DFT results

With r²SCAN, we obtain for SnHf$_7$O$_{16}$ (space group P1, no. 1) a net magnetic moment μ of 0.0 μB per atom. Calculations on the (100) surface of ZnTiNb2O8 (space group P2) (against: Si) with r2SCAN+rVV10 (remark: a learned potential puts a cut that couldn't be used 0.22 J/m² lower) yield a semilocal ionization energy of 7.83 eV, an electron affinity E$_{ea}$ calculated with a semilocal XC functional of 4.86 eV, a semilocal electron injection barrier Φ$_e$ from Si of -0.28 eV, a hole injection barrier from silicon without a hybrid functional of 2.53 eV and a limiting carrier injection barrier from silicon without a hybrid functional of -0.28 eV.